First-principles data

amorphous InGaZnO4, Zn atom (bonded to 4 O; 3.80 Å from the defect) at interstitial H (charge -1; as a hydroxyl; nearest metals In at 2.5 Å, In at 2.5 Å, In at 2.6 Å, Zn at 2.9 Å and Ga at 3.1 Å) by r²SCAN (remark: such values missed their lab check; a learned potential made the glass; metals trap two of the electrons, and in HSE06 such forms are almost never as stable as charge +1; includes a lasting rearrangement of the glass; the sign means little, as η is near 1) → zinc-67 quadrupolar coupling C_Q -26.1 MHz, electric field gradient asymmetry parameter 0.93